When a two-atom system of uncharged N and Ti in free space (lowest state found, a positive value means Ti is the positive end of the dipole) is calculated with scalar-relativistic r²SCAN, the net electric dipole at a pair distance of 0.35 Å is 1.04 D, the net electric dipole at a pair distance of 0.4 Å is -0.12 D, the net electric dipole at a pair distance of 0.45 Å is -1.01 D, the net electric dipole at a pair distance of 0.5 Å is -1.62 D, the net electric dipole at a pair distance of 0.6 Å is -2.45 D and the net electric dipole at a pair distance of 0.7 Å is -3.34 D.
When gaseous AsH2(OtBu) (name: (tert-butoxy)arsine) is calculated with ωB97M-V//ωB97X-D3(BJ) (remark: the ion is at best metastable), the energy change of the cation on relaxation from the neutral geometry is -0.95 eV.
When Al_In in bixbyite indium sesquioxide in Ia-3 (In sublattice position coordinated by 6 O atoms, mean separation 2.18 Å, total spin magnetization 1 μB (charge state +1), 0 μB (charge state 0), metastable state of the +1 defect) is calculated with HSE (remark: such energies were too low in their lab check), the vertical transition energy for radiative electron capture, initial charge state +1 is 1.11 eV.
When the gas-phase metathesis of MoCl₅ with SiH₃N(CH₃)₂ to form Mo(N(CH₃)₂)Cl₄ and SiH₃Cl is calculated with ωB97M-V//ωB97X-D3(BJ), the Eckart tunnelling correction κ for the highest-energy TS at 100 °C is 1, the Eckart tunnelling correction κ for the highest-energy TS at 200 °C is 1, the Eckart tunnelling correction κ for the highest-energy TS at 300 °C is 1 and the Eckart tunnelling correction κ for the highest-energy TS at 400 °C is 1.